Simulation summary

Compound & System & Functional & Distance from the Sn solute to the nearest Ni atom [Å] & Distance from the Sn solute to the nearest Al atom [Å] & Bader charge of solute Sn [e] & Voronoi volume of the Sn solute [Å^3] \\
\hline
Sn substituting for Ni at the Σ3 (111)[1-10] symmetric tilt grain boundary in CsCl-type NiAl & most stable site, one solute atom per 0.57 nm² & r²SCAN & 2.35 & 2.68 & -1.07 & 14.8 \\